Simulation summary

We ran HSE on the (11-20) surface of YAgSe2 [P-3m1] (12.1 Å film) and found that its mean nearest-neighbour distance is 2.702 Å, its slab thickness between the outermost nuclei is 10.67 Å and its minimum distance between any two atoms is 2.589 Å.

We ran SevenNet-l3i5 (machine-learned potential) on Fe_Mn in cubic cesium manganese chloride (CsMnCl3) [Pm-3m] (substitution level 1/8) and found that its substitution energy E_sub is 1.63 eV.

We ran HSE on neutral H_i in tetragonal indium bismuthide (InBi) [I4/m] (24-atom simulation cell) and found that its electronic density of states near the Fermi level (within about 0.4 eV) is 0.424 states/eV per atom.

When the (0001) surface of Pt3Te8 [R-3] (3.6 Å film) is calculated with HISS, the valence band maximum below the vacuum level is 4.11 eV.

We ran HISS+SOC on a (010)-oriented monoclinic K2PbSn2Se4 surface [C2/m] (4.2 Å thick film) and found that its computed minimum direct band gap is 1.771 eV.

We ran MACE-MPA-0 (machine-learned potential) on a (110)-oriented tetragonal Co2PdNi2 surface [I4/mmm] (5.4 Å thick film) and found that its surface energy per unit area is 2.04 J/m^2.

We ran PET-MAD-S 1.6+D3(BJ) (machine-learned potential) on Cu3AgZn2Si2S8 [C2] and found that its formation enthalpy is -0.71 eV/atom.

When Cd_Cu in monoclinic Hf6PdCu [C2/m] (substitution level 1/4) is calculated with PET-MAD-S 1.6 (machine-learned potential), the substitution energy E_sub is 0.59 eV.

When tetragonal MgFeNi2C [P4/mmm] is calculated with r²SCAN, the magnetic moment is 0.39 μB/atom.

When Nb_Hf in monoclinic Hf2TiGeO8 [P2/m] (substitution level 1/4) is calculated with r²SCAN (remark: doubtful: the moment doesn't fit the electron count, so bands are partly filled on this k-mesh), the M_tot per cell is 0.635 μB and the largest atomic spin magnetic moment is 0.307 μB.

We ran r²SCAN on Hf2ZrTiO2 [C2/m] and found that its average distance d_avg from Ti to the 3 nearest atoms is 2.298 Å and its average distance d_avg from Zr to the 3 nearest atoms is 2.262 Å.

We ran GGA-PBEsol on Co_Ni in cubic ScTiIrNi [F-43m] (substitution level 1/8) (remark: doubtful) and found that its M_tot per cell is 0.421 μB.

We ran rVV10 on neutral V_Br (site 2 of 3) in monoclinic molybdenum tetrabromide (MoBr4) [C2/m] (30-atom simulation cell) and found that its M_tot per cell is 3 μB and its largest atomic spin magnetic moment is 0.800 μB.

When a sheet of MgV2O2F8 [C2/m] (2 layers) is calculated with r²SCAN+D3(BJ), the electron affinity χ is 6.42 eV.

We ran DFT-LDA on Sn_Al in tetragonal AgCd2AlS4 [I-42m] (substitution level 1/4) and found that its computed largest Eg near the Fermi energy is 0.728 eV and its computed HOMO-LUMO energy gap ΔEHL is 0.000 eV.

When the (110) surface of Mg3Y2Sc [P4/mmm] (10.4 Å film) is calculated with GGA-PBEsol, the work function Φ is 3.66 eV.